Computed values

gas-phase dissociative ionization e⁻ + As(OMe)2 → As(OMe) + OCH3⁺ (rearranged) + 2 e⁻ by PBE0-D3(BJ)//ωB97X-D3(BJ) (remark: not checked against measurements) => thermochemical threshold energy at 0 K 10.24 eV
Mo3Al (space group Pm-3n), free-standing 0.79 nm diameter [100] nanowire, 16 atoms per repeat, as Al4Mo12, 300 K, current along the wire by RPBE on rescaled r²SCAN geometries (remark: not checked against measurements) => ballistic conductance (Fermi level shifted by -0.2 eV) 5.31 G₀, ballistic conductance (Fermi level shifted by -0.1 eV) 6.18 G₀, ballistic conductance (Fermi level shifted by +0.1 eV) 7.05 G₀, ballistic conductance (Fermi level shifted by +0.2 eV) 6.20 G₀
gaseous ZnCl(hmds), name: (bis(trimethylsilyl)amido)chlorozinc by r²SCAN-D4//ωB97X-D3(BJ) (remark: not checked against measurements) => vertical ionization energy 8.28 eV, adiabatic ionization energy 8.00 eV, adiabatic electron affinity 0.81 eV, anion vertical detachment energy 2.26 eV
the gas-phase dissociative ionization e⁻ + CF3CF=CHF → CF3CFCF + H⁺ + 2 e⁻, parent molecule: (Z)-1,2,3,3,3-pentafluoropropene by CCSD(T)//ωB97X-D3(BJ) => thermochemical threshold energy at 0 K 18.57 eV
amorphous SiBCN with 8 at.% H (Si$_{28}$B$_{24}$N$_{54}$C$_{8}$H$_{10}$ model), reaction Si-C + H2 → Si-H + H-C of one molecule with one Si-C bond, transition-state geometry for breaking one typical 1.9 Å bond joining the target Si (neighbors: 2 N, 2 C) to the leaving C (neighbors: 2 B, 2 Si, angles to this bond 95°, 115° and 130°) by r²SCAN+rVV10 (remark: the glass is a bond-switching model; other bonds change too) => Bader charge of the attacked Si 2.94 e, Bader charge of the leaving C -2.41 e, Bader charge of the molecule's attacking H -0.44 e, Bader charge of the transferred H 0.10 e
amorphous In-Ga oxide (In:Ga = 1:5), O atom (bonded to 3 Ga; 3.00 Å from the defect) at interstitial H (charge -1; as a hydroxyl; nearest metals Ga at 2.6 Å, Ga at 2.6 Å, Ga at 2.7 Å, Ga at 2.8 Å and Ga at 2.8 Å) by LAK on r²SCAN geometries (remark: such values missed their lab check; a learned potential made the glass; metals trap two of the electrons, and in HSE06 such forms are almost never as stable as charge +1; includes a lasting rearrangement of the glass) => quadrupole coupling C_Q of ¹⁷O 5.22 MHz
F on O's site in amorphous Ga-Zn oxide (Ga:Zn = 2:1), at an O site originally bonded to Ga at 1.85 Å, Ga at 1.92 Å, Zn at 2.20 Å, Zn at 2.24 Å, Fermi level at the conduction band minimum, against ½F2 and ½O2 by r2SCAN (remark: a learned potential made the glass; not checked against measurements; one site in one model; may include the glass's own relaxation) => formation energy (charge +1) -0.38 eV
gaseous CH2CN, name: cyanomethyl radical by PBE0-D3(BJ)//ωB97X-D3(BJ) (remark: not checked against measurements) => vertical ionization energy 10.40 eV, vertical electron affinity 1.42 eV, anion vertical detachment energy 1.54 eV
atomic F adsorbed on hydroxylated β-Ga2O3(010), with 5.8 terminal OH and 5.8 bridging OH per nm², at an adsorbate coverage of 0.73 per square nanometre by r²SCAN+rVV10 (remark: not checked against measurements; a bond of the surface opens) => adsorption energy (negative if bound) -2.30 eV, adsorption energy (against half a free F2 molecule) -1.44 eV
Ru4 cluster on Pt(111), most favorable adsorption geometry found, cluster unreacted with the surface by RPBE (remark: the same calculation in r2SCAN+rVV10 missed its lab check) => binding energy per atom against isolated adatoms (positive if bound) 0.58 eV, energy to detach one atom as an isolated adatom 1.04 eV, energy per atom relative to the bulk metal 1.33 eV, binding energy per atom against free atoms (positive if bound) 4.65 eV, energy to split into adsorbed clusters of 2 and 2 atoms 1.32 eV
dissociation of adsorbed SiH$_{2}$CH$_{3}$ into adsorbed CH$_{3}$ and SiH$_{2}$ on Si-terminated hexagonal MoSi$_{2}$(10-11) by rev-vdW-DF2 (remark: this method missed its lab check; the barrier may be far too high, as the path may not begin at the reactant's lowest pose) => activation barrier from the adsorbed reactant 0.82 eV
GeH$_{2}$(SiH$_{3}$)⁺ + H + 2e⁻ channel in electron ionization of gaseous GeH$_{3}$(SiH$_{3}$) by B2GP-PLYP-D3(BJ)//ωB97X-D3(BJ) (remark: not checked against measurements) => thermochemical threshold energy at 0 K 10.82 eV